crystal  symmetry  system  method  lattice parameter a [Å]  unit-cell parameter b [Å]  unit-cell edge length c [Å]  volume change per atom [%]
BaSn2O3  No. 15  H_O (site 2 of 2), 1 of 18 replaced  r2SCAN  5.647  10.78  8.186  -0.805